PBEsol on rescaled r²SCAN geometries predicts that the Cu-N pair (Cu on Rh's site and interstitial N) in Rh (Fm-3m) (108-site supercell) (remark: not checked against measurements; only an order of magnitude, with no vibrational entropy) has an equilibrium log₁₀[c_pair/(c1 c2)] in dilute solution at 100 °C (c1 and c2 for unpaired atoms, all concentrations per host atom) of 3.5 and an equilibrium log₁₀[c_pair/(c1 c2)] in dilute solution at 400 °C (c1 and c2 for unpaired atoms, all concentrations per host atom) of 2.5.